First-principles data

Within r2SCAN meta-GGA, ZrCo4Ga3 (space group R-3m, rhombohedral) is found to have a plasma frequency of 2.83 eV, a rms Fermi velocity of 3.74 ×10⁵ m/s, a resistivity times mean free path of 25.1 ×10⁻¹⁶ Ω m², a lowest plasma frequency of 1.87 eV, a highest plasma frequency of 3.21 eV and a resistivity times mean free path along best axis of 20.5 ×10⁻¹⁶ Ω m².

Tl3La2AcS6 (space group C2/m, monoclinic) was studied in r²SCAN+rVV10, where its electrons per atom (filled shells, Tl 6s) equals 1.9, its band centre from the valence band top (filled shells, Tl 6s) equals -4.17 eV, its electrons per atom (filled shells, Tl 6p) equals 0.9, its electrons per atom (filled shells, La 5d) equals 1.7, its electrons per atom (filled shells, La 4f) equals 0.2 and its band centre from the valence band top (filled shells, La 4f) equals -1.53 eV.

Na3Mo(PO4)2 (space group P-3m1, trigonal) was studied in r²SCAN+U, where its electron mass (in the ab plane) equals 2.0 m_e.

EuPdGe3 (space group I4mm, tetragonal) was studied in r2SCAN meta-GGA, where its elastic constant (C11) equals 119 GPa, its elastic constant (C12) equals 67.9 GPa, its elastic constant (C13) equals 68.2 GPa, its elastic constant (C33) equals 126 GPa, its elastic constant (C44) equals 36.3 GPa and its elastic constant (C66) equals 33.8 GPa.

RaCaSn (space group Pnma, orthorhombic) was studied in r2SCAN meta-GGA, where its hole mass (along b) equals 0.72 m_e, its hole mass (along a) equals 0.93 m_e and its hole mass (along c) equals 3.4 m_e.

Within r²SCAN+rVV10, LaBiSe (space group I4/mmm, tetragonal) is found to have an electrons per atom (filled shells, La 5d) of 1.8, an electrons per atom (filled shells, La 4f) of 0.2, a band centre from the Fermi level (filled shells, La 4f) of -1.89 eV, an electrons per atom (filled shells, Bi 6s) of 1.7, a band centre from the Fermi level (filled shells, Bi 6s) of -10.77 eV and an electrons per atom (filled shells, Bi 6p) of 3.3.

Within r2SCAN meta-GGA, Hf3VMn8 (space group P3m1) (remark: metallic, and in good metals electrons carry most of the heat) is found to have a bulk over shear modulus of 0.96, a longitudinal sound speed of 4.78 km/s, a transverse sound speed of 3.16 km/s, a mean sound speed of 3.46 km/s, a Debye temperature of 413 K and a minimum lattice thermal conductivity of 1.0 W/(m K).

Within r2SCAN meta-GGA, Y2ScRhPd2Sn3 (space group Amm2, orthorhombic) is found to have a field gradient Vzz (Y) of -0.84 ×10²¹ V/m², a field gradient's asymmetry (Y) of 0.44, a field gradient Vzz (Sc) of 0.64 ×10²¹ V/m², a field gradient's asymmetry (Sc) of 0.37, a quadrupole coupling size (Sc) of 3.42 MHz and a highest NQR line (Sc) of 0.723 MHz.

Sr2Cu3O4Cl2 (space group I4/mmm, tetragonal) was studied in r²SCAN shifted to the HSE06 gap, where its refractive index at long wavelengths equals 1.97, its electronic permittivity equals 3.88, its refractive index at 589 nm equals 2.07, its birefringence at long wavelengths equals 0.372, its birefringence at 589 nm equals 0.484 and its onset of direct absorption at 1 per μm equals 3.59 eV.

CaBi2Sb (space group P4/mmm, tetragonal) was studied in r²SCAN+rVV10, where its volume equals 29.2 Å³ per atom.

MnSeF (space group P3m1, trigonal) was studied in r²SCAN+rVV10, where its nearest neighbours (Mn–F) equals 2.16 Å and its nearest neighbours (Mn–Se) equals 2.51 Å.

Within r2SCAN meta-GGA, Sc4CoAg (space group F-43m) is found to have a nearest neighbours (Sc–Co) of 2.55 Å, a nearest neighbours (Ag–Ag) of 2.90 Å and a nearest neighbours (Sc–Ag) of 2.95 Å.

Within r2SCAN meta-GGA, CrRu3Ir12 (space group P4/mmm, tetragonal) is found to have an electrons per atom (filled shells, Cr 3d) of 5.0, a band centre from the Fermi level (filled shells, Cr 3d) of -2.46 eV, an electrons per atom (filled shells, Ru 4d) of 7.2, a band centre from the Fermi level (filled shells, Ru 4d) of -3.33 eV, an electrons per atom (filled shells, Ir 5d) of 7.8 and a band centre from the Fermi level (filled shells, Ir 5d) of -3.92 eV.

C8H20N6NiS2 (space group P-1, triclinic) was studied in r²SCAN+rVV10, where its elastic constant (C24) equals -0.8 GPa, its elastic constant (C25) equals -1.6 GPa, its elastic constant (C26) equals 7.2 GPa, its elastic constant (C34) equals -0.6 GPa, its elastic constant (C35) equals 16.3 GPa and its elastic constant (C36) equals -1.2 GPa.

YCuSe2 (space group P1, triclinic) was studied in HSE06 hybrid DFT, where its calculated least direct gap equals 1.83 eV and its calculated band gap with spin-orbit coupling equals 1.49 eV.

Ca2WMoO6 (space group C2/m, monoclinic) was studied in r²SCAN+U, where its mean Bader basin volume (Ca) equals 11.9 Å³, its mean Bader basin volume (W) equals 9.5 Å³, its mean Bader basin volume (Mo) equals 12.1 Å³ and its mean Bader basin volume (O) equals 12.9 Å³.